Computed values

* ZnSnO3 (zinc metastannate) (#155): GGA-PBEsol (remark: doubtful) static dielectric constant 15
* LaLuO3 (lanthanum lutetium oxide) (#156), (0001)-plane biaxial strain: +2%: GGA-PBEsol static dielectric constant 23 [lab value: unstrained LaLuO3 (perovskite, Pnma): static permittivity 22 (single crystal)]
* AuPdIn (#194): GGA-PBEsol formation energy -0.4 eV per atom
* HfSnO4 (#65): PW91 formation energy -2.6 eV per atom
* zinc-blende GaAs (F-43m), -1.2% biaxial strain in the (110) plane: r²SCAN energy relative to the unstrained cell 3.490 meV/atom, mean in-plane stress, positive in tension -2.012 GPa
* ordered Si0.5Ge0.5 (#164): GFN1-xTB (tight binding) elastic constant C44 29.34 GPa
* Co3Ga2Sn2 (#8): GGA-PBE volume 16 Å³ per atom
* ordered Ta0.5Nb0.5As0.5P0.5 (#8): r²SCAN volume 17 Å³ per atom